DFT results

Pd2Au6Al, slab model of the (100) surface, thickness ≈ 14 Å, indices referred to the ordered cell, Ag substituted for the outermost Au; PBEsol; work function φ: 4.6 eV
trigonal TiNb2Ru3 (space group P-3m1), (10-10) surface plane, 11.4-Å-thick slab; r2SCAN; work function φ: 3.9 eV
tetragonal TiTaGe (space group I4/mmm), (001) surface plane, 14.1-Å-thick slab; r2SCAN+SOC; work function φ: 3.6 eV
Pd2B (space group Pnnm), (110) surface, 3.5 Å film; PBEsol; work function φ: 4.6 eV